Calculations on gaseous Fe(CO)3(NH3)⁻ (doublet, anion of: amminetricarbonyliron) with ωB97X-D3(BJ) yield a largest carbon–iron–nitrogen bond angle of 114 °.